Simulation summary

| Formula | Symmetry | Case | Method | Result |
|---|---|---|---|---|
| orthorhombic WMoIrCo | Pmmm, no. 47 | (001) in-plane biaxial strain of -1.2% | r²SCAN | maximum distance from Co to its first-shell neighbors 2.699 Å; relative change in the (001) interplanar spacing 0.986 % |
| orthorhombic CoGe2 | Cmce, no. 64 | - | r²SCAN | maximum distance from Co to its first-shell neighbors 2.524 Å |
| orthorhombic Ba2Mn2FeCoP4 | C222, no. 21 | pressure: 3 GPa | r²SCAN | maximum distance from Co to its first-shell neighbors 2.197 Å; volume strain εV -3.006 % |
| Co2Fe | C2/c | +1.2% uniaxial strain along [010] | GGA-PBEsol | maximum distance from Co to its first-shell neighbors 2.531 Å; mean lateral strain ε_lat -0.416 % |
| monoclinic CoAsO4 | C2/m, no. 12 | pressure: 6 GPa | r2SCAN+D3(BJ) | maximum distance from Co to its first-shell neighbors 1.894 Å; volume strain εV -8.534 % |
| orthorhombic MnCo | Pmma, no. 51 | (001) in-plane biaxial strain of +1% | r²SCAN | maximum distance from Co to its first-shell neighbors 2.457 Å; relative change in the (001) interplanar spacing -0.590 % |
| orthorhombic CoMo3 | Immm, no. 71 | under uniaxial strain of -0.5% in the [001] direction | r²SCAN | maximum distance from Co to its first-shell neighbors 3.147 Å |
| RuCoAl | Cmcm | +0.8% biaxial strain in the (001) plane | r²SCAN | maximum distance from Co to its first-shell neighbors 2.993 Å; relative change in the (001) interplanar spacing -0.483 % |
| triclinic CoSnCl5F | P1, no. 1 | pressure: 2 GPa | HSE | maximum distance from Co to its first-shell neighbors 2.464 Å; volume strain εV -5.762 % |
| orthorhombic Co4AlIn2Ge | Pmmm, no. 47 | (001) in-plane biaxial strain of +4.5% | r²SCAN | maximum distance from Co to its first-shell neighbors 3.137 Å; relative change in the (001) interplanar spacing -3.313 % |
| monoclinic La2CoRh2Ni | C2/m, no. 12 | under uniaxial strain of -0.8% in the [010] direction | r²SCAN | maximum distance from Co to its first-shell neighbors 2.640 Å; mean lateral strain ε_lat 0.278 % |
| orthorhombic CoSi | Pnma, no. 62 | under uniaxial strain of +0.5% in the [010] direction | r²SCAN | maximum distance from Co to its first-shell neighbors 2.355 Å |
| orthorhombic NbCoMo4 | Cmm2, no. 35 | - | r²SCAN | maximum distance from Co to its first-shell neighbors 2.871 Å |
| orthorhombic Hf2CoN | Cmcm, no. 63 | under uniaxial strain of -0.8% in the [010] direction | r²SCAN | maximum distance from Co to its first-shell neighbors 2.829 Å; mean lateral strain ε_lat 0.249 % |